DFT results

We ran PBEsol on FePt₃B₄ in Cm (at the lattice parameters of FeNi₃B₄) and found that its density of states within about 0.2 eV of the Fermi level is 0.280 states/eV per atom.

When Y₄GaN₅ in R3m is calculated with PET-MAD-S 1.6 (machine-learned potential), the volume is 16.9 Å³ per atom.

When an atomically thin sheet of TaPtS₃Se (in-plane strain: +1%, biaxial) is calculated with PBEsol, the density of states within about 0.2 eV of the Fermi level is 0.629 states/eV per atom, the energy relative to the unstrained cell is 1.540 meV/atom and the mean in-plane stress, positive in tension is 0.889 N/m.

We ran PET-OMAD-S (machine-learned potential) on NbMoN₂ in P3̄m1 (ordering with P3̄m1 symmetry, 62% of pairs unlike) and found that its energy of formation is -0.91 eV per atom.

When In3P2As in Cm is calculated with PET-OMat-S+D3(BJ) (machine-learned potential), the shear modulus (Hill average) is 28.81 GPa and the Young's modulus (Hill average) is 74.61 GPa.

We ran PBE on Fe3Ni4Hg in Pmmm (+1.6% biaxial strain in the (001) plane, other dimensions held) and found that its net moment is 1.31 μB per atom.

When FeCo in R-3m is calculated with PBEsol, the net moment is 2.05 μB per atom. Experimentally, FeCo (Pm-3m) has a saturation moment per atom of 2.4 μB (nearly complete atomic order).

We ran LDA on rock-salt TiN in Fm-3m (+2% biaxial strain in the (001) plane, other dimensions held) and found that its density of states within about 0.2 eV of the Fermi level is 0.420 states/eV per atom, its mean Fermi velocity is 7.050 10⁵ m/s, its energy relative to the unstrained cell is 17.12 meV/atom and its mean in-plane stress, positive in tension is 14.74 GPa.

When a sheet of Sb2Te3 (+1.6% uniaxial strain along a shortest lattice vector, other dimensions held) is calculated with PBEsol, the electron affinity is 4.41 eV.

When Ag₂SnBr₆ in Fm3̄m is calculated with PET-OMat-S+D3(BJ) (machine-learned potential), the energy of formation is -0.48 eV per atom.

We ran PBEsol on Ni in Fm-3m (spins alternating (111) planes) (remark: doubtful) and found that its density of states within about 0.4 eV of the Fermi level is 2.081 states/eV per atom.

When Cs₂YAsSe in P6̄m2 is calculated with PBE0 (remark: doubtful: the step to a band edge, which was taken from another method's bands, may not hold here), the theoretical smallest direct gap is 1.236 eV.